Calculated properties

We ran r²SCAN on SbO2 [Pna21] (at 300 K) and found that its lattice thermal conductivity within one 100 nm grain (a) is 4.8 W/(m K), its lattice thermal conductivity within one 100 nm grain (b) is 3.1 W/(m K) and its lattice thermal conductivity within one 100 nm grain (c) is 3.4 W/(m K).
We ran r2SCAN+U on barium iron rhodium oxide (Ba3FeRhO6) [#167] (300 K) and found that its lattice thermal conductivity within one 100 nm grain (a) is 2.5 W/(m K), its lattice thermal conductivity within one 100 nm grain (b) is 2.5 W/(m K) and its lattice thermal conductivity within one 100 nm grain (c) is 5.6 W/(m K).